NiSn (space group P63/mmc), +1.5% uniaxial strain along [0001], other dimensions held by HSE => DOS near E$_{F}$ (about ±0.2 eV) 0.406 states/eV per atom, mean magnitude of the group velocity on the Fermi surface 9.223 10⁵ m/s, E(ε) − E(0) 2.210 meV/atom, longitudinal stress in uniaxial tension (+) or compression (−) 2.752 GPa
full-Heusler HfPd$_{2}$Sn by GGA-PBEsol => DOS near E$_{F}$ (about ±0.2 eV) 0.401 states/eV per atom, mean magnitude of the group velocity on the Fermi surface 5.239 10⁵ m/s
BaMgGa (space group P4/nmm), using the BaMgSi cell parameters by HISS => DOS near E$_{F}$ (about ±0.2 eV) 0.649 states/eV per atom
Pd$_{3}$Au (space group I4/mmm), external pressure of 8 GPa by r²SCAN => DOS near E$_{F}$ (about ±0.2 eV) 1.436 states/eV per atom, mean magnitude of the group velocity on the Fermi surface 2.584 10⁵ m/s
NbPt (space group Pmma), +3.6% shear strain between [010] and [001] by GGA-PBEsol => DOS near E$_{F}$ (about ±0.2 eV) 0.851 states/eV per atom, mean magnitude of the group velocity on the Fermi surface 4.044 10⁵ m/s, E(ε) − E(0) 5.191 meV/atom, shearing stress (τ) 2.892 GPa
YPd2Al3 (space group P6/mmm), +3% biaxial strain in the (10-10) plane, other dimensions held by r²SCAN+SOC => DOS near E$_{F}$ (about ±0.2 eV) 0.405 states/eV per atom, E(ε) − E(0) 27.86 meV/atom, ⟨σ$_{∥}$⟩ (tension positive) 7.912 GPa
TaSi (space group Pnma) by optB88-vdW => DOS near E$_{F}$ (about ±0.2 eV) 0.533 states/eV per atom
HfAgSi (space group P-6m2) by GGA-PBEsol => DOS near E$_{F}$ (about ±0.2 eV) 0.502 states/eV per atom, mean magnitude of the group velocity on the Fermi surface 2.951 10⁵ m/s, unscreened plasma energy averaged over polarisation directions 2.792 eV, unscreened plasma frequency along c 3.210 eV, direction-averaged ρλ 20.34 10⁻¹⁶ Ω m², resistivity–mean free path product in the basal plane 27.43 10⁻¹⁶ Ω m²